{"compound": "Sc4VRu5", "space_group": "P4/mmm, tetragonal", "method": "r2SCAN", "ωp [eV]": 5.49, "RMS Fermi velocity [×10⁵ m/s]": 6.16, "ρ0 × λ [×10⁻¹⁶ Ω m²]": 10.8, "minimum plasma energy ħω_p [eV]": 3.69, "largest principal plasma frequency [eV]": 6.20, "ρ × λ (best axis) [×10⁻¹⁶ Ω m²]": 8.76}